* CrPd9Ag2 [P4/mmm], Li substituting for Pd (site 1 of 4), 1 in 18: PBEsol+DMFT (remark: not the ground state) largest lasting moment of a d shell in the paramagnet 4.144 μB, largest instantaneous moment of a d shell 4.259 μB